PBEsol run on ordered Mg0.5Cd0.5O (R3m) finished: shear modulus (Hill average) = 28.37 GPa, Young's modulus (Hill average) = 78.26 GPa, energy relative to the R-3m structure = 86.65 meV/atom, Poisson's ratio (Hill average) = 0.380, longitudinal speed of sound in a polycrystal = 5.401 km/s
rVV10 run on HgP2 (P-3m1) finished: shear modulus (Hill average) = 13.95 GPa, Young's modulus (Hill average) = 36.48 GPa, elastic constant C11 = 107.4 GPa, elastic constant C12 = 21.42 GPa, elastic constant C13 = 10.15 GPa
PET-OMat-S (machine-learned potential) run on Mg2Hg4Se5Te (P3m1) finished: shear modulus (Hill average) = 13.95 GPa, Young's modulus (Hill average) = 37.48 GPa, elastic constant C11 = 60.18 GPa, elastic constant C12 = 33.29 GPa, elastic constant C13 = 26.92 GPa, elastic constant C33 = 63.55 GPa
MACE-MPA-0 (machine-learned potential) run on Ti3Nb3Pt2 (Pmm2) finished: shear modulus (Hill average) = 79.17 GPa, Young's modulus (Hill average) = 209.5 GPa, Poisson's ratio (Hill average) = 0.323, longitudinal speed of sound in a polycrystal = 5.492 km/s, transverse speed of sound in a polycrystal = 2.808 km/s, elastic Debye temperature = 365.7 K
PET-OMAD-S (machine-learned potential) run on TlInS2 (R3m) finished: shear modulus (Hill average) = 22.66 GPa, Young's modulus (Hill average) = 59.22 GPa, elastic constant C11 = 82.08 GPa, elastic constant C12 = 38.39 GPa, elastic constant C13 = 32.13 GPa, elastic constant C33 = 90.30 GPa
PBEsol run on ordered CsAlSe1.5S0.5 (Pm) finished: shear modulus (Hill average) = 5.35 GPa, Young's modulus (Hill average) = 14.15 GPa, highest zone-centre vibration of the computed cell = 471.4 cm⁻¹, energy of mixing from CsAlS2 and CsAlSe2 in the Ama2 structure = -2.434 meV/atom, Poisson's ratio (Hill average) = 0.323, longitudinal speed of sound in a polycrystal = 2.457 km/s
PET-OMAD-S (machine-learned potential) run on In4NP2As (Amm2) finished: shear modulus (Hill average) = 28.85 GPa, Young's modulus (Hill average) = 75.96 GPa, Poisson's ratio (Hill average) = 0.317, Vickers hardness (empirical estimate) = 4.357 GPa, longitudinal speed of sound in a polycrystal = 4.449 km/s, transverse speed of sound in a polycrystal = 2.306 km/s
LDA+U run on PdO2 (P-3m1) (remark: doubtful: it relaxed to a cell whose proportions differ from the given one's by over 8%) finished: shear modulus (Hill average) = 64.49 GPa, Young's modulus (Hill average) = 162.1 GPa, elastic constant C11 = 375.4 GPa, elastic constant C12 = 113.8 GPa, elastic constant C13 = 61.60 GPa, elastic constant C33 = 78.42 GPa
PET-MAD-S 1.6 (machine-learned potential) run on La4Ga2N (I4/mmm) finished: shear modulus (Hill average) = 25.40 GPa, Young's modulus (Hill average) = 65.89 GPa, elastic constant C11 = 93.28 GPa, elastic constant C12 = 18.79 GPa, elastic constant C13 = 38.99 GPa, elastic constant C33 = 117.6 GPa
PET-OMat-S (machine-learned potential) run on ordered Hf0.5Zr1.5Pd (P4mm) finished: shear modulus (Hill average) = 40.88 GPa, Young's modulus (Hill average) = 110.1 GPa, elastic constant C11 = 182.8 GPa, elastic constant C12 = 92.22 GPa, elastic constant C13 = 103.7 GPa, elastic constant C33 = 126.6 GPa
MACE-MPA-0+D3(BJ) (machine-learned potential) run on Bi3SbSi2O10 (P1) (remark: doubtful: the cell is unstable against strain in DFT) finished: shear modulus (Hill average) = 47.09 GPa, Young's modulus (Hill average) = 116.2 GPa, Poisson's ratio (Hill average) = 0.234, longitudinal speed of sound in a polycrystal = 4.349 km/s, transverse speed of sound in a polycrystal = 2.563 km/s, elastic Debye temperature = 351.1 K
MACE-MPA-0 (machine-learned potential) run on Na2ScPS4 (P2/m) finished: shear modulus (Hill average) = 31.83 GPa, Young's modulus (Hill average) = 78.52 GPa, Poisson's ratio (Hill average) = 0.233, longitudinal speed of sound in a polycrystal = 5.920 km/s, transverse speed of sound in a polycrystal = 3.491 km/s, elastic Debye temperature = 425.1 K
LDA run on Cs2K2H3Br (Pmmm) finished: shear modulus (Hill average) = 7.86 GPa, Young's modulus (Hill average) = 19.99 GPa, highest zone-centre vibration of the computed cell = 740.5 cm⁻¹, Poisson's ratio (Hill average) = 0.271, longitudinal speed of sound in a polycrystal = 2.913 km/s, transverse speed of sound in a polycrystal = 1.633 km/s
rVV10 run on CoSr2I6 (C2/m) finished: shear modulus (Hill average) = 11.02 GPa, Young's modulus (Hill average) = 28.59 GPa, largest spin moment on one atom = 2.387 μB, Poisson's ratio (Hill average) = 0.297
SevenNet-l3i5 (machine-learned potential) run on ordered LiSn0.5Ge0.5SeS (Cm) finished: shear modulus (Hill average) = 11.01 GPa, Young's modulus (Hill average) = 28.00 GPa, highest zone-centre vibration of the computed cell = 336.9 cm⁻¹, Poisson's ratio (Hill average) = 0.271, longitudinal speed of sound in a polycrystal = 3.082 km/s, transverse speed of sound in a polycrystal = 1.726 km/s
HISS run on ordered MgS0.25Te0.5Se0.25 (Pm) finished: shear modulus (Hill average) = 16.61 GPa, Young's modulus (Hill average) = 44.39 GPa, highest zone-centre vibration of the computed cell = 332.9 cm⁻¹, energy of mixing from Mg4STe3 and Mg4SSe3 in the Amm2 structure = 17.88 meV/atom, Poisson's ratio (Hill average) = 0.336, longitudinal speed of sound in a polycrystal = 4.477 km/s
PET-OMAD-S (machine-learned potential) run on Hf5ZrGa3N3 (Cm) finished: shear modulus (Hill average) = 81.46 GPa, Young's modulus (Hill average) = 206.2 GPa, highest zone-centre vibration of the computed cell = 535.6 cm⁻¹, energy of mixing from Hf2GaN and Zr2GaN in the R3m structure = 0.607 meV/atom, Poisson's ratio (Hill average) = 0.266, longitudinal speed of sound in a polycrystal = 4.782 km/s
PET-OMat-S (machine-learned potential) run on SrEuCu2As2 (P-3m1) finished: shear modulus (Hill average) = 42.22 GPa, Young's modulus (Hill average) = 102.2 GPa, elastic constant C11 = 140.2 GPa, elastic constant C12 = 36.20 GPa, elastic constant C13 = 28.53 GPa, elastic constant C33 = 81.95 GPa
MACE-MPA-0 (machine-learned potential) run on Ag2TeI4 (I4/m) finished: shear modulus (Hill average) = 4.65 GPa, Young's modulus (Hill average) = 10.64 GPa, elastic constant C11 = 11.45 GPa, elastic constant C12 = -3.19 GPa, elastic constant C13 = 4.12 GPa, elastic constant C33 = 19.31 GPa
PET-MAD-S 1.6 (machine-learned potential) run on ZrNb2W3 (P4/mmm) finished: shear modulus (Hill average) = 48.83 GPa, Young's modulus (Hill average) = 133.2 GPa, elastic constant C11 = 227.1 GPa, elastic constant C12 = 136.4 GPa, elastic constant C13 = 121.2 GPa, elastic constant C33 = 250.7 GPa
PET-MAD-S 1.6 (machine-learned potential) run on InBiTe2 (R3m) finished: shear modulus (Hill average) = 14.60 GPa, Young's modulus (Hill average) = 37.70 GPa, elastic constant C11 = 44.37 GPa, elastic constant C12 = 19.88 GPa, elastic constant C13 = 21.89 GPa, elastic constant C33 = 56.87 GPa
EAM (force field) run on Ti2Pt3 (C2/m) finished: shear modulus (Hill average) = 39.31 GPa, Young's modulus (Hill average) = 110.4 GPa, Poisson's ratio (Hill average) = 0.404, longitudinal speed of sound in a polycrystal = 4.129 km/s, transverse speed of sound in a polycrystal = 1.657 km/s, elastic Debye temperature = 222.7 K
PET-OMAD-S (machine-learned potential) run on ordered Sn0.2Si0.8C (Imm2) finished: shear modulus (Hill average) = 142.6 GPa, Young's modulus (Hill average) = 343.2 GPa, Poisson's ratio (Hill average) = 0.204, Vickers hardness (empirical estimate) = 21.53 GPa, longitudinal speed of sound in a polycrystal = 9.464 km/s, transverse speed of sound in a polycrystal = 5.773 km/s
PET-OMAD-S (machine-learned potential) run on ordered K0.5Rb0.5CaAs0.5Sb0.5 (P4mm) finished: shear modulus (Hill average) = 9.51 GPa, Young's modulus (Hill average) = 24.69 GPa, elastic constant C11 = 40.59 GPa, elastic constant C12 = 5.66 GPa, elastic constant C13 = 14.61 GPa, elastic constant C33 = 32.25 GPa
r2SCAN run on Cu2InScO4 (P2/m) finished: shear modulus (Hill average) = 40.51 GPa, Young's modulus (Hill average) = 110.9 GPa, Poisson's ratio (Hill average) = 0.369, longitudinal speed of sound in a polycrystal = 5.974 km/s, transverse speed of sound in a polycrystal = 2.723 km/s
PET-MAD-S 1.6 (machine-learned potential) run on ordered AlAs0.5Sb0.5 (I-42d) finished: shear modulus (Hill average) = 33.22 GPa, Young's modulus (Hill average) = 83.68 GPa, elastic constant C11 = 87.94 GPa, elastic constant C12 = 42.92 GPa, elastic constant C13 = 43.28 GPa, elastic constant C33 = 87.09 GPa
PBEsol run on Ba2SiS4 (P21/m) finished: shear modulus (Hill average) = 18.36 GPa, Young's modulus (Hill average) = 46.36 GPa, highest zone-centre vibration of the computed cell = 528.6 cm⁻¹, Poisson's ratio (Hill average) = 0.263, longitudinal speed of sound in a polycrystal = 3.807 km/s, transverse speed of sound in a polycrystal = 2.160 km/s
MACE-MPA-0 (machine-learned potential) run on Ag2SnSe3 (Imm2) finished: shear modulus (Hill average) = 9.33 GPa, Young's modulus (Hill average) = 25.98 GPa, Poisson's ratio (Hill average) = 0.392, longitudinal speed of sound in a polycrystal = 3.089 km/s, transverse speed of sound in a polycrystal = 1.301 km/s, elastic Debye temperature = 143.1 K
MACE-MPA-0 (machine-learned potential) run on InBPSb (R3m) finished: shear modulus (Hill average) = 8.62 GPa, Young's modulus (Hill average) = 23.84 GPa, elastic constant C11 = 58.24 GPa, elastic constant C12 = 18.44 GPa, elastic constant C13 = 23.50 GPa, elastic constant C33 = 58.31 GPa
PBEsol run on Mg2PtO4 (Pbam) finished: shear modulus (Hill average) = 74.68 GPa, Young's modulus (Hill average) = 194.5 GPa, Poisson's ratio (Hill average) = 0.302, longitudinal speed of sound in a polycrystal = 6.069 km/s, transverse speed of sound in a polycrystal = 3.231 km/s
PBEsol run on Sr3GeO (Imma) finished: shear modulus (Hill average) = 24.32 GPa, Young's modulus (Hill average) = 62.74 GPa, highest zone-centre vibration of the computed cell = 342.0 cm⁻¹, Poisson's ratio (Hill average) = 0.290, longitudinal speed of sound in a polycrystal = 4.195 km/s, transverse speed of sound in a polycrystal = 2.283 km/s
PET-OMAD-S (machine-learned potential) run on Cu2HgIn2Se4S (Cm) finished: shear modulus (Hill average) = 19.19 GPa, Young's modulus (Hill average) = 51.94 GPa, highest zone-centre vibration of the computed cell = 289.3 cm⁻¹, energy of mixing from Cu2HgIn2S5 and Cu2HgIn2Se5 in the Cm structure = -1.094 meV/atom, Poisson's ratio (Hill average) = 0.353, longitudinal speed of sound in a polycrystal = 3.689 km/s